{"formula": "hexagonal beryllium metaphosphate (BeP2O6)", "sg": "P6222", "xc": "DD-r²SCANH", "Eg^dir − Eg (DD-r2SCANH) [eV]": 0.03}
{"formula": "orthorhombic tin selenide (SnSe)", "sg": "Cmc21", "xc": "DD-r²SCANH with spin-orbit coupling", "Eg^dir − Eg (DD-r2SCANH) [eV]": 0.18}
{"formula": "tetragonal ordered Cs0.5Li0.5Br", "sg": "P4/nmm", "xc": "DD-r²SCANH with spin-orbit coupling", "Eg^dir − Eg (DD-r2SCANH) [eV]": 0.16}
{"formula": "orthorhombic K2Li4Te3", "sg": "Pnma", "xc": "DD-r²SCANH with spin-orbit coupling", "Eg^dir − Eg (DD-r2SCANH) [eV]": 0.00}
{"formula": "rhombohedral Cl5OSb", "sg": "R3", "xc": "DD-r²SCANH with spin-orbit coupling", "Eg^dir − Eg (DD-r2SCANH) [eV]": 0.02}
{"formula": "orthorhombic lithium aluminum disulfide (LiAlS2)", "sg": "Pna21", "xc": "DD-r²SCANH", "Eg^dir − Eg (DD-r2SCANH) [eV]": 0.12}
{"formula": "HfTiN2Cl2", "sg": "P2/c", "xc": "DD-r²SCANH with spin-orbit coupling", "Eg^dir − Eg (DD-r2SCANH) [eV]": 0.00}
{"formula": "monoclinic KSiF5·H2O", "sg": "Cm", "xc": "DD-r²SCANH", "Eg^dir − Eg (DD-r2SCANH) [eV]": 0.00}